Computed values

crystal & space group & system & functional & remark & result \\
\hline
Hf$_{0.5}$Zr$_{0.5}$O$_2$ in the antipolar Pbca structure, dual-substituted on the cation sublattice with 3.12% Al and 3.12% P & - & fully relaxed, single Hf$_{15}$Zr$_{15}$AlPO$_{64}$ SQS & DFT-r2SCAN & not checked against measurements & shortest axis of the pseudocubic unit cell 5.024 Å; intermediate pseudocubic lattice constant 5.082 Å; longest pseudocubic lattice parameter 5.244 Å \\
amorphous ZnSnO$_3$ network & - & reaction Sn-O + H2 → Sn-H + H-O of one molecule with one Sn-O bond, one representative site: d(Sn–O) = 2 Å, attacked Sn neighbors 5 O, leaving O neighbors 2 Sn + 1 Zn, ∠Sn–O–X = 126°, 132° from this bond & r2SCAN on r2SCAN+rVV10 geometries & not checked against measurements; a learned potential made the glass; the search is unsure in glasses with a metal & energy of the pre-reaction complex relative to the gas-phase molecule and the bare glass 0.49 eV \\
amorphous In-Ga-Zn oxide (In:Ga:Zn = 1:1:2) & - & O atom (bonded to 2 In and 1 Ga; 2.75 Å from the defect) at an O vacancy holding two H (charge 0; as two H on metals; the missing O was bonded to 2 In and 2 Zn; nearest metals Zn at 1.8 Å, In at 2.2 Å, In at 2.4 Å, Zn at 2.6 Å and Ga at 3.3 Å) & LAK on r2SCAN geometries & such values missed their lab check; a learned potential made the glass & nuclear quadrupole coupling constant C_Q of ¹⁷O 3.95 MHz \\
bare tetragonal SrTiO3(001), SrO-ended & - & ordered monolayer of the phosphonic acid C4H11O3P (R-PO(OH)2 → RPO3H* + H*, R = butyl, H* on a surface anion) & optB88-vdW on rev-vdW-DF2 geometries & not checked against measurements; a small difference, which magnifies errors; at one density or more, protons moved, so the layer isn't quite the equation's product & grafting energy per additional molecule between grafting densities of 3.30 and 4.95 nm⁻² (negative = favourable) -2.8 eV \\
Si(100)-(2×1) with coadsorbed NH$_2$ and H (one pair per dimer, all NH$_2$ along one edge of the dimer row) & - & band of the wag of NH2 bonded to Si (2 modes per cell) at the reacting site before the step N-H* + Hf(NEtMe)4 → N-Hf(NEtMe)3* + HNEtMe, cell area 1.2 nm² & DFT-PBEsol & - & intensity-weighted harmonic frequency ΣI_iω_i/ΣI_i 522 cm^-1 \\
SiO$_2$(101) (α-cristobalite, 4.9 single silanols/nm²) & - & band of the torsion of OH bonded to Si (mixed with the bend of SeH bonded to Hf; one mode per cell) at the reacting site after the step O-HfCl3* + H2Se → O-HfCl2(SeH)* + HCl (earlier: HfCl4 binds at O-H and loses Cl as HCl), cell area 1.6 nm² & rev-vdW-DF2 & not checked against measurements; the product may have lower forms; less sure, as it couples to atoms that were held & IR intensity per cell with the field normal to the surface 1.0 km/mol \\
transition state for the gas-phase ligand-exchange reaction HfH(CH$_3$O)$_3$ + SiH$_4$ → HfH$_2$(CH$_3$O)$_2$ + SiH$_3$OCH$_3$ & - & reaction path with spin multiplicity 1 & ωB97X-D3(BJ) & - & Si···O separation in the nascent bond 1.84 Å; Mayer bond order of the incipient Si···O bond 0.60 \\
interstitial Rh in PSG, P/Si = 0.125 & - & E$_F$ = (E$_{VBM}$ + E$_{CBM}$)/2 & PBEsol on r2SCAN geometries & not checked against measurements; the glass is a bond-switching model & equilibrium charge state 0.00 e \\
vanadium on Sn's site in free-standing monolayer 1T-SnS2 & - & - & r2SCAN+rVV10 & a lower bound, as the guest's own compounds aren't counted; not checked against measurements & formation energy in charge state 0, Sn-rich conditions, with V in equilibrium with bcc V -0.75 eV; formation energy in charge state 0, S-rich conditions, with V in equilibrium with bcc V -2.13 eV \\
a 4-layer stack of WSi2N4 in AbBcBbA BcCaCcB CaAbAaC BcCaCcB stacking & - & sites lettered from the bottom, anions in capitals & rev-vdW-DF2 & not checked against measurements & theoretical band-gap energy 1.79 eV \\
the aqueous oxidation of the Si-Si bond of SiH2F-SiH3 (a cluster model of silicon) by H2SO5 & - & 3 further explicit waters, etchant at 1 mol/L, its parts already together, multistep oxidation & ωB97M-V/C-PCM//B3LYP-D4 & this method missed its lab check & Δ‡G at 25 °C (greatest increase from the reactants or any preceding local minimum) 103.6 kJ/mol; lg(k/s⁻¹) per bond from Eyring theory at 25 °C and c(preassociated etchant) = 1 mol/L -5.4 \\
gaseous HCHO & - & name: formaldehyde & binary-encounter-Bethe (BEB) theory on G0W0 levels//ωB97X-D3(BJ) & this method missed its lab check & maximum total electron-impact ionization cross section 4.05 Å² \\
parallel bilayer of CdI2-type ZnBr2 sliding from AbC AbC to AbC BcA stacking & - & stacking sequence read from the bottom up, capital letters denote anions & r2SCAN+rVV10 & - & lattice const. (fixed to the 1L value) 3.724 Å \\
near-interface C dangling bond (three C–Si back bonds) in model 4 of polar-face 4H-SiC/SiO$_2$ after H addition & - & depth 0.9 Å in the 4H-SiC, SiO$_2$ on C-face (000$\bar{1}$), interface 2 & DFT-r2SCAN & one site in one model; a lower structure may be missing; the same calculation in HSE06 missed its lab check & energy released on binding a free H atom, with the defect in charge state 0 both before and after 4.35 eV; energy required to remove the bound H as a free atom when the Fermi level lies at the 4H-SiC valence band maximum (VBM) 4.35 eV; binding energy relative to an isolated H atom with the Fermi level at midgap of 4H-SiC (positive = bound) 4.35 eV; H binding energy relative to the gas-phase atom (positive when bound, electron chemical potential at the 4H-SiC CBM) 3.12 eV \\
gaseous ReO2H & - & name: hydridodioxorhenium & G0W0@ωB97X-D3(BJ)//ωB97X-D3(BJ) & not checked against measurements; a ground state's spin is unsure & electron binding energy of occupied level 7, numbered downward from the highest with degenerate levels taken together 13.7 eV; electron binding energy of occupied level 8, numbered downward from the highest with degenerate levels taken together 14.1 eV; electron binding energy of occupied level 9, numbered downward from the highest with degenerate levels taken together 14.4 eV; electron binding energy of occupied level 10, numbered downward from the highest with degenerate levels taken together 14.5 eV; electron binding energy of occupied level 11, numbered downward from the highest with degenerate levels taken together 14.7 eV; electron binding energy of occupied level 12, numbered downward from the highest with degenerate levels taken together 14.9 eV \\
zinc-blende GaP & F$\bar{4}$3m & Sr-on-Ga substitution & DFT-HSE06 & not checked against measurements & zero-phonon line for electron capture in charge state 0 1.56 eV; Franck–Condon shift for electron capture at charge 0 0.37 eV; avg. phonon energy (e⁻ capture at q = 0) 28 meV; configuration-coordinate crossing-point barrier for electron capture by the 0 charge state 0.98 eV; photoluminescence peak energy for radiative recombination of a conduction-band electron with the defect in charge state 0 1.20 eV; free-to-bound emission linewidth at 300 K (electron capture in charge state 0) 0.34 eV \\